DFT results

| Compound | System | Method | Remark | Si 2p3/2 BE (vs. E_vac of the adsorbate-free surface, one-point calibration to experiment) [eV] | Si 2p3/2 chemical shift referenced to the substrate's own Si 2p3/2 line [eV] | ΔBE_initial(Si 2p3/2) vs. substrate peak [eV] | Screening component of the substrate-referenced silicon 2p3/2 binding-energy shift [eV] |
|---|---|---|---|---|---|---|---|
| clean Si(100)-p(2×2) surface with asymmetric dimers | surface Si atom (bonded to 3 Si, and to Al of the adsorbate; 0.4 Å below the adsorbate-free surface's top heavy atom) beside intact adsorbed AlMeCl2, coverage 0.85 per nm² | r²SCAN ΔSCF on r²SCAN+rVV10 geometries | its lab check passed, but had no case like this; at best metastable, as a reacted form is lower | 104.11 | -0.13 | -0.21 | 0.08 |
| SiO₂ (amorphous, dried, strained and exposed Si, free OH: 1.4/nm²) | surface Si atom (bonded to 3 O, and to C of the adsorbate; 1.4 Å below the adsorbate-free surface's top heavy atom) beside reacted MgCp2 (split into C5H5Mg (on O) and C5H5 (on Si)), coverage 0.69 per nm² | r²SCAN ΔSCF on r²SCAN+rVV10 geometries | its lab check passed, but had no case like this; one small patch, and a learned potential made the glass; the surface is metastable, as it has a lower form; other products may be lower | 108.18 | -0.63 | -0.29 | -0.34 |